- wurtzite AlN with Cr on 41.7% of the cation sites, stress-free, one quasi-random Al28Cr20N48 cell: DFT-LDA (remark: not checked against measurements; an electronic state is unsure) a-axis length 3.093 Å, lattice constant c 4.938 Å
- SiH₂Cl* dissociation to SiH₂* + Cl* at the (111) surface of copper: r2SCAN+rVV10//rev-vdW-DF2 (remark: not checked against measurements) reaction energy for separately adsorbed reactants and products -0.17 eV
- (Ga, Y)-codoped w-AlN with Ga on 16.7% and Y on 16.7% of cation sites, stress-free, Al₃₂Ga₈Y₈N₄₈ SQS supercell, one configuration: r2SCAN+rVV10 (remark: the same calculation in HSE06 missed its lab check) theoretical band gap E_g (counting any defect levels) 3.34 eV
- NMe3 adsorbed on W(110), with half a layer of O in threefold hollows (2×1), coverage 0.88 per nm², intact: rev-vdW-DF2 (remark: not checked against measurements) adsorption energy (negative if bound) -0.85 eV
- *Mo(NH)I₂ + *H → *Mo(NH)I + *HI over Mo/N-terminated β-phase Mo₂N(001): RPBE//rev-vdW-DF2 (remark: this method puts whole depositions too far uphill; the program warned about an electronic state) reaction energy for separately adsorbed reactants and products 1.65 eV
- bare RuAl(110) surface, surface Al atom (bonded to 6 Ru and 2 Al, and to Ta of the adsorbate; 0.3 Å below the adsorbate-free surface's top heavy atom) beside intact adsorbed TaCl5, 1.00 nm⁻² coverage: PBEsol ΔSCF on r2SCAN+rVV10 geometries (remark: its lab check passed, but had no case like this; at best metastable, as a reacted form is lower) aluminum 2p3/2 core-electron binding energy shift (ΔCEBE) from the same level in the substrate -0.26 eV
- attack of NH₃(aq) that breaks the Si–N bond of Si(NH₂)₂(OH)-NHSiH₃ (a cluster representing silicon nitride), associative attack at 1 molar etchant, with 3 more water molecules included explicitly: ωB97M-V/SMD//B3LYP-D4 (remark: this method missed its lab check) electronic energy of the reactant complex relative to the isolated reactants -40.2 kJ/mol, electronic energy of the first transition state (Si-N bond formation) relative to the separated reactants -11.6 kJ/mol, electronic energy of adduct IM1 with respect to the separated reactants -27.9 kJ/mol, electronic energy ΔE of the second TS (transfer of H) measured from the separated reactants 17.3 kJ/mol, ΔE_elec of INT2 (adduct) vs. separated reactants 9.2 kJ/mol, relative electronic energy of TS3 (H transfer, separated reactants set to zero) 12.7 kJ/mol
- InGaZnO₄ in a low-density amorphous state at 5.24 g/cm³, O atom (bonded to 1 In, 1 Ga and 2 Zn at 1.88 to 2.48 Å), undefected host, quenched structure no. 6: DFT (r2SCAN) (remark: such values missed their lab check; a learned potential made the glass; the sign means little, as η is near 1) NQCC C_Q for ¹⁷O 3.57 MHz, η_Q 0.92
- sulfur at the coincidence-lattice interface between the (111) face of Cu and the (0001) face of Ti, one solute atom per 0.66 nm², with Ti strained -0.6% and -0.6% to fit a 4:3 surface-cell match at 30° rotation: DFT (PBEsol) (remark: the same calculation in r2SCAN missed its lab check; an idealized interface, with no sites tried inside the Ti; the conductor would break within itself first) Rice-Wang change in work of separation per solute atom, solute on the Cu fracture surface (negative if embrittling) -0.78 eV
- isolated neutral V–Rh diatomic system, lowest-energy electronic solution found: scalar-relativistic r2SCAN ΔE from the lowest to the next-lowest electronic configuration found at R = 1 Å 0.01 eV, ΔE from the lowest to the next-lowest electronic configuration found at R = 1.1 Å 0.07 eV, ΔE from the lowest to the next-lowest electronic configuration found at R = 1.2 Å 0.02 eV, ΔE from the lowest to the next-lowest electronic configuration found at R = 1.3 Å 0.12 eV, ΔE from the lowest to the next-lowest electronic configuration found at R = 1.4 Å 0.25 eV, ΔE from the lowest to the next-lowest electronic configuration found at R = 1.5 Å 0.43 eV
- defect complex of an oxygen vacancy and an added hydrogen atom near the a-HfO₂/a-InGaZn₄O₇ heterointerface, 0.9 Å into the a-InGaZn₄O₇ from interface 2: hybrid DFT (HSE06) (remark: one site in one model; a nearby site is lower; a lower state of another sort isn't counted; a lower structure may be missing; the passivant doesn't stay bonded at the defect; includes a wider rearrangement of the stack; not checked against measurements) passivation reaction energy referenced to H₂ molecules, with the Fermi level at mid-gap of amorphous InGaZn₄O₇ (negative = exothermic) -2.83 eV
- a-InGaZnO (In:Ga:Zn = 1:3:6), Zn atom (bonded to 4 O; 3.76 Å from the defect) at an O vacancy holding one H (charge +1; as H on metal; the missing O was bonded to 1 In, 1 Ga and 2 Zn; nearest metals Ga at 1.9 Å, Zn at 2.0 Å, Zn at 2.4 Å, In at 2.8 Å and Zn at 3.6 Å): DFT (r2SCAN) (remark: not checked against measurements; a learned potential made the glass; without the cell's charged background, about 0.2 eV higher per unit of positive charge; with the core hole its sign may differ) initial-state chemical shift of the Zn 1s binding energy from its mean in the defect-free film 0.18 eV, initial-state Zn 1s core-level shift (CLS) from the same atom's binding energy in the pristine structure 0.04 eV
- AlN in P63mc, recoiling Al atom, wurtzite structure, bonded to 4 N, 192-atom cell at 0 K, kicked about 3° off the line of one of its bonds, towards that neighbour, 3° from pointing at a bonded neighbour, 108° from the c axis, on a line that passes 0.1 Å from the N atom 1.9 Å ahead, one trajectory after a recoil of 20.6 eV: r2SCAN molecular dynamics number of surviving Al vacancies 0.00, number of surviving N vacancies 1, number of displaced atoms remaining (interstitial, off-site or antisite) 2, like-atom replacement count 0.00, distance between the initial and final positions of the primary knock-on atom (PKA) 0.0 Å
- adsorbed CO₂ on the hydroxylated (1̄11) surface of monoclinic HfO₂, with 2.3 terminal and 2.3 bridging OH groups per nm², molecular adsorption, coverage 0.76 nm⁻²: r2SCAN+rVV10 (remark: at best metastable, as a reacted form is lower in r2SCAN+rVV10) Bader charge on the adsorbate (net, positive for electron loss) -0.21 e, VL shift upon adsorption 0.26 eV
- trigonal yttrium oxyfluoride, Asᵢ: DD-RSH-CAM nearest-neighbor As-O distance (charge state +1) 1.82 Å, nearest-neighbor As-O distance (charge state -1) 1.85 Å
- N_O in amorphous In-Ga oxide (In:Ga = 1:1), local environment of the original O: three Ga–O bonds (1.89, 1.92, 2.20 Å), one In–O bond (2.16 Å): HSE06 (relaxed in HSE06) (remark: a learned potential made the glass; not checked against measurements, and a related check on crystals missed; one site in one model; includes a lasting rearrangement of the glass) (0/+) level's depth below the conduction band minimum 0.81 eV, (−/+) level relative to the valence band maximum 1.85 eV, (0/+) level relative to the valence band maximum 2.03 eV
- interstitial O in amorphous Ga-Zn-O with an Ga/Zn atomic ratio of 2/1, at a site where it rests at charge 0 as a peroxide ion, with O bonded to Zn at 1.94 Å, Ga at 2.20 Å, and O bonded to Ga at 1.90 Å, Zn at 2.00 Å, Fermi level at the conduction band minimum, against ½O2: DD-PBE0 (remark: a learned potential made the glass; not checked against measurements, and a related check on crystals missed; a single hole may be bound too weakly; one site in one model) formation energy of the defect in the -1 charge state -0.31 eV
- bare (100)-oriented Si₀.₅Ge₀.₅ surface reconstructed into a p(2×2) pattern of tilted dimers, reaction Si2H6 → SiH3* + SiH3*, lateral cell area: 1.22 nm²: HSE06-D3(BJ)//r2SCAN+rVV10 (remark: r2SCAN+rVV10 missed its lab check on barriers; a lower path may exist; one random arrangement of the alloy) energy barrier with respect to the adsorbed state 0.82 eV, energy of the transition state with respect to the separated reactants 0.00 eV
- a-InGaZnO (In:Ga:Zn = 3:1:1), O atom (bonded to 2 In, 1 Ga and 1 Zn; 2.50 Å from the defect) at an O vacancy (charge 0; the missing O was bonded to 2 In and 2 Zn; nearest metals In at 1.7 Å, Zn at 2.1 Å, In at 2.2 Å, Zn at 2.6 Å and Ga at 3.2 Å): HSE06 on r2SCAN geometries (remark: such values missed their lab check; a learned potential made the glass) NQCC C_Q for ¹⁷O 4.22 MHz
- gas-phase reaction Hf(CH3)2Cp2 + cyclo[OSiH2OSiH2OSiH2] → Hf(OSiH2OSiH2OSiH2(cyclo[CHCHCHCHCH]))(CH3)2Cp, second reactant: a molecular model of a siloxane ring of three Si; surface modeled: silica: transition-state theory with Eckart tunneling on ωB97M-V//ωB97X-D3(BJ) (remark: not checked against measurements; another of the model's groups binds in the highest saddle, which may lie too low) base-10 logarithm of the high-pressure-limit probability of reaction per collision at 100 °C -29.3, base-10 logarithm of the high-pressure-limit probability of reaction per collision at 200 °C -24.5, base-10 logarithm of the high-pressure-limit probability of reaction per collision at 300 °C -21.3, base-10 logarithm of the high-pressure-limit probability of reaction per collision at 400 °C -19.0
- CuAu-I ordered InGaAs₂, V_{As}-Hᵢ complex, In and Ga in alternate (001) planes (the real alloy is mostly random), charge 0, atom: As with 2 Ga at 2.41 to 2.49 Å and 2 In at 2.65 to 2.66 Å, 4.0 Å from the defect: DFT (r2SCAN) (remark: the vacancy's electrons may be shared out unevenly) QTAIM atomic charge of As in the ground state -0.69 e, Bader charge difference Δq of As (defective minus pristine crystal) 0.00 e
- HF₂⁻ attack on SiHF₂-H in water leading to Si–H cleavage, associative attack at 1 molar etchant, with 3 more water molecules included explicitly: ωB97M-V/C-PCM//B3LYP-D4 (remark: this method missed its lab check) Gibbs free energy of activation ΔG‡ at 25 °C for the greatest climb from the reactants or any previously reached minimum 41.6 kJ/mol, base-10 logarithm of the per-bond Eyring rate in s⁻¹ at 25 °C and an etchant concentration of 1 mol L⁻¹ 5.5
- intermediate in the aqueous cleavage of the Ge-H bond of GeH(GeH3)2-H (a cluster model of germanium) by OH⁻, no further explicit waters, etchant at 1 mol/L, direct path with no adduct; at this point: with the bond broken and a new group on the center: ωB97M-V/SMD//B3LYP-D4 IAO partial charge of the central Ge 0.58 e, IAO charge q(H) of the leaving atom -0.74 e, Ge-O Wiberg bond order (new bond) 0.78
- vacancy-compensated Sc-doped Pca2₁ Hf₀.₅Zr₀.₅O₂, Sc on 12.5% of cation sites and vacancies on 3.12% of O sites, (001) thin film under 0% epitaxial strain, equal biaxial, one Hf₁₄Zr₁₄Sc₄O₆₂ SQS supercell, single-domain, Cartesian 1 along the longest lattice vector of the polar cell, 3 along +P with fluorite as the zero of polarization: DFT-LDA (remark: not checked against measurements; the polar phase is strongly distorted; functionals disagree widely) effective piezoelectric coefficient d33,f of a clamped film along the film normal -0.17 pm/V